Simulation summary

Experimentally, SrSO4 (Pnma) has a refractive index of 1.622 (celestine) and a size of the birefringence of 0.009 (celestine, at 589 nm, gamma minus alpha). At the r2SCAN level, celestine (strontium sulfate) (remark: has imaginary modes) shows a clamped-ion dielectric permittivity ε(∞) of 2.68, an index of refraction (n) of 1.64, a birefringence of 0.011, a reflectance R (hν < Eg) of 0.058, a clamped-ion polarisability of 6.60 Å³ per formula unit and a highest longitudinal-optic (LO) polar mode frequency of 1263 cm⁻¹.
According to HSE06, Ba2ZnS3 in Pnma has a clamped-ion dielectric permittivity ε(∞) of 4.85, an index of refraction (n) of 2.20, a birefringence of 0.058, a reflectance R (hν < Eg) of 0.141 and a clamped-ion polarisability of 21.2 Å³ per formula unit.